hexagonal TmAl3C3 [#194]
functional: derived from HSE06 under pressure (with r2SCAN's cells and pressures)
remark: 4f levels left out
absolute value of the hydrostatic deformation potential of the HSE06 band gap: 1.65 eV